Simulation summary

| formula | space group | system | method | remark | result |
|---|---|---|---|---|---|
| CuRhIn4 | I422 | - | r2SCAN meta-GGA | - | lowest optical phonon frequency at Γ (imaginary shown as negative) 77.53 cm-1 |
| HgAcO6I | P312 | (0001) biaxial strain, ε = -3% | r2SCAN meta-GGA | - | lowest optical phonon frequency at Γ (imaginary shown as negative) -56.59 cm-1; average electronic part of the relative permittivity 3.772; zero-frequency electronic refractive index (directional average) 1.942; birefringence n_∥ − n_⊥ relative to the optic axis -0.094 |
| Ga2ScN3 | Immm | - | HSE06 hybrid DFT | - | calculated bandgap energy 2.96 eV |
| CuGePS | R3m | [1-100], [11-20] shear strain component = +3.38% | HSE06 hybrid DFT | without LO-TO splitting | top zone-centre optical mode 426 cm-1 |
| Sr2BaO3 | Immm | - | MACE-MPA-0 (machine-learned potential) | - | lowest optical phonon frequency at Γ (imaginary shown as negative) 78.26 cm-1 |
| CrSrF6 | R-3 | - | LDA+U | - | magnetic moment 0.25 Bohr magnetons per atom |
| Ga3AlN4 | R3m | - | r2SCAN meta-GGA | - | volume 11.1 A^3/atom |
| ZrSe2 | R-3m | (0001) biaxial strain, ε = +1.5% | rev-vdW-DF2 | - | volume 26.7 A^3/atom |